Computed values

[DFT (PBEsol)] Al5PAs4 in I-4m2: V/N = 22.4 Å3/atom
[DFT (PBE)] CsNa3 in P4/mmm: V/N = 53.3 Å3/atom
[PBEsol+D3] wurtzite AlP(101̄0) in P6₃mc, 10.0 Å thin film: ionisation energy = 5.77 eV
[PET-OMat-S (machine-learned potential)] IrCo₂Ni in P3m1: bulk modulus K = 208 GPa
[DFT (PBEsol)] BC8 C: a = 4.445 angstrom, theoretical density = 3.633 g/cm^3, average nearest-neighbor distance = 1.453 angstrom, closest contact distance among atoms other than hydrogen = 1.453 angstrom [measured: C (hexagonal, P63/mmc): density 2.26 g/cm³ (293 K)]
[DFT (PBEsol)] Au₂InSnBi₂(112̄0) in R3m, 9.4 Å thin film: average nearest-neighbor distance = 2.864 angstrom, slab thickness between the outermost nuclei = 7.364 angstrom, minimum distance between any two atoms = 2.768 angstrom
[PET-OMat-S (machine-learned potential)] W₆C₅ in C2/m: V/N = 11.0 Å3/atom
[DFT-LDA] In2GaAlO6 in R3 (remark: doubtful: it includes the strain energy of another functional's geometry): alloy formation enthalpy from the R3 parent compounds Ga₃AlO₆ and In₃AlO₆ = 6.633 meV/atom
[WC] Fe₃Sn(0001) in P6₃/mmc, 6.4 Å thin film: net spin moment = 1.73 μ_B/atom
[AM05] alpha-WP₂(100), 14.8 Å thin film (remark: doubtful: it includes the strain energy of another functional's geometry): surface energy σ = 1.80 J/m^2
[r2SCAN meta-GGA] BaCd₁₁ in I4₁/amd: ΔEf = -0.20 eV per atom
[DFT (PBE)] TiNbO₄(100) in I4̄m2, 3.9 Å thin film: surface energy σ = 0.48 J/m^2
[DFT-LDA] ordered Ga₀.₂Al₀.₈P₀.₈As₀.₂ in R3m (remark: doubtful: it includes the strain energy of another functional's geometry): ΔEf = -0.53 eV per atom
[DFT-LDA] RuIr3O8 in C2/m, N substituting for O (site 3 of 3), 6.25% N: DOS within ~0.4 eV of EF = 0.441 states/eV per atom
[DFT (PBEsol)] Zr6AlSn in Pm-3, neutral Zr-on-Sn antisite, 32-atom cell: DOS within ~0.4 eV of EF = 1.136 states/eV per atom
[DFT (PBE)] Hf₄C₃N in R3̄m, zirconium on the hafnium site (next to 6 C), dopant: Zr, 25%: DOS within ~0.4 eV of EF = 0.154 states/eV per atom
[SCAN] Mg₂Si, thin (110)-oriented layer, thickness ~11 Å, Pb replacing the outermost Mg atoms: electron work function = 3.57 eV
[MACE-MPA-0 (machine-learned potential)] MgSnCdZnO₄ in Pmmm: bulk modulus K = 119 GPa
[PBE+D3(BJ)] ReMoS₂Te₂ in P3m1, bismuth on the tellurium site (next to 3 Re), 1-in-8 replacement: DOS within ~0.4 eV of EF = 0.319 states/eV per atom
[HSE06 hybrid DFT] Sb₂Te₃ in R3̄m, neutral missing antimony atom, 35-atom supercell (remark: doubtful: the step to a band edge, which was taken from another method's bands, may not hold here): calculated energy of the lowest unoccupied state relative to the highest occupied state = 0.000 eV
[AM05] WGeSi in I4mm, Sn substituting for Ge, 1 in 9: DOS within ~0.4 eV of EF = 0.210 states/eV per atom
[DFT (PBE)] Al₇P₂As₂Sb₃ in Cm, selenium on the arsenic site (site 1 of 2), 1-in-6 replacement (remark: doubtful): cell spin magnetic moment = 0.000 μB, largest local spin magnetic moment μ_spin = 0.000 μB
[r2SCAN meta-GGA] ordered Hf₀.₇₅Zr₀.₂₅N in Pm3̄m, oxygen on the nitrogen site (next to 6 Hf), 1-in-16 replacement (remark: doubtful: it includes the strain energy of another functional's geometry): ΔE_sub = -0.94 eV
[DFT (PBE)] RuSeTe(100) in Pmn2₁, 9.8 Å thin film: surface energy σ = 1.06 J/m^2